Task: estimate the rev-vdW-DF2 result for the reaction SiF3I* → SiF2I* + F* on Si-terminated C49-TiSi2(021) (axes a < c < b) (remark: this method missed its lab check; the path may rise further; only an estimate, as no saddle converged).
Answer: activation energy from the adsorbed reactant 0.30 eV and transition-state energy referenced to the vapor-phase reactant 0.00 eV

Task: estimate the r2SCAN+rVV10//rev-vdW-DF2 result for the reaction Ir(Me-amd)* → Ir* + Me-amd* on Si-terminated IrSi(011) (axes b < a < c) (Me-amd: N,N'-dimethylacetamidinate) (remark: the same calculation in rev-vdW-DF2 missed its lab check).
Answer: activation energy from the adsorbed reactant 1.00 eV